Computed values

Ca2Au2AsSb in P3m1, No. 156, +2% isotropic strain within the (0001) plane by LDA => computed energy gap 0.0 eV